DFT results

N_i–Ge_Al in wurtzite AlN (P63mc) (charge -2, Cs symmetry, atom: the defect's N, with 1 Ge, 4 Al and 3 N as neighbours) was studied in r2SCAN meta-GGA, where its on-site force constant along the stiffest axis (all other atoms fixed) equals 37.5 eV/Å², its second-largest eigenvalue of the single-atom Hessian (all other atoms frozen) equals 18.4 eV/Å² and its smallest eigenvalue of the on-site force-constant matrix with all other atoms held fixed equals 13.4 eV/Å².